InGaAl₄N₆ (P3m1, No. 156), biaxial ε_∥ = +2.4%, (112̄0) plane by DFT-PBEsol -> hole effective mass (harmonic mean over directions) 0.684 m_0, energy relative to the unstrained structure 14.84 meV per atom, average in-plane stress (tensile positive) 8.703 GPa
trigonal Te (P3$_{2}$21), +1.6% uniaxial strain along [1-100] by SevenNet-l3i5 (machine-learned potential) -> energy relative to the unstrained structure 0.189 meV per atom, uniaxial tensile stress (negative in compression) 0.104 GPa
BiSbSeTe$_{2}$, 2D sheet by DFT-PBE (remark: doubtful) -> IP 5.1 eV
NbWS$_{4}$, 2D sheet by DFT-PBEsol -> unit-cell edge length a 3.234 Å, b-axis lattice constant 5.618 Å, average nearest-neighbor distance 2.410 Å, thickness between the outermost atoms 3.126 Å
LaIn6 (P4/nbm), +3% uniaxial strain along [100] by PET-OMat-S (machine-learned potential) -> atomic volume 29 A^3/atom
ScInN$_{2}$ (Pna2$_{1}$) by DFT (LDA) -> crystal density 5.408 g/cm3, average nearest-neighbor distance 2.091 Å, unit-cell edge length a 6.070 Å, b-axis lattice constant 6.999 Å, c lattice constant 5.430 Å, minimum distance from In to any other atom 2.137 Å
MgZnO$_{2}$ (P3m1), P3m1 order with 33% unlike pairs by DFT (LDA) -> crystal density 4.406 g/cm3, average nearest-neighbor distance 1.951 Å, unit-cell edge length a 3.229 Å, c lattice constant 15.23 Å
In5Ga3P3Sb5 (Pm), -1.2% biaxial strain in the (100) plane by DFT (r2SCAN) -> energy relative to the unstrained structure 2.630 meV per atom, average in-plane stress (tensile positive) -1.185 GPa